DFT results

Ba2MgH6(111) slab in Fm-3m, slab thickness = 13.8 Å by TASK (remark: doubtful: the result may have an error that comes from the set-up or the analysis) → computed band gap 4.00 eV
Mg3BN3 in P4/mmm, (110) surface, 6.5 Å film by optB88-vdW → computed band gap 0.54 eV
Te in Pm-3m, (110) surface, 8.9 Å film by HSE06 → computed band gap 0.00 eV; vs observed: bulk Te (hexagonal, P3121): band gap 0.34 eV
ScHf3C2S2(11-20) slab in P3m1, slab thickness = 6.7 Å by r2SCAN → computed band gap 0.00 eV
La3B4(100) slab in Immm, slab thickness = 4.8 Å by PBEsol → computed band gap 0.00 eV
Ni3Sb(100) slab in I4/mmm, slab thickness = 5.5 Å by HSE06 → computed band gap 0.00 eV
InGa5Te3Se3 in Cm by HSE06+D3 → computed band gap 1.76 eV
ordered Hg0.2Zn0.8S0.8Se0.2 in Imm2 by HSEsol → computed band gap 2.03 eV